With binary-encounter-Bethe (BEB) theory on G0W0 levels//ωB97X-D3(BJ), we obtain for gaseous TaOF2 (name: difluorooxotantalum) (remark: not checked against measurements) a peak total electron-impact ionization cross section of 8.18 Å² and an electron energy at the peak of the ionization cross section of 98 eV.
With binary-encounter-Bethe (BEB) theory on G0W0 levels//ωB97X-D3(BJ), we obtain for gaseous InF (name: indium monofluoride) (remark: this method missed its lab check) a peak total electron-impact ionization cross section of 5.59 Å².
Calculations on gaseous Mo(NtBu)(OH) (name: (tert-butylimido)(hydroxo)molybdenum) with binary-encounter-Bethe (BEB) theory on G0W0 levels//ωB97X-D3(BJ) (remark: not checked against measurements) yield a peak total electron-impact ionization cross section of 22.2 Å² and an electron energy at the peak of the ionization cross section of 74 eV.
Calculations on gaseous Mg(NCO)2 (name: bis(isocyanato)magnesium) with binary-encounter-Bethe (BEB) theory on G0W0 levels//ωB97X-D3(BJ) (remark: this method missed its lab check) yield a peak total electron-impact ionization cross section of 11.7 Å².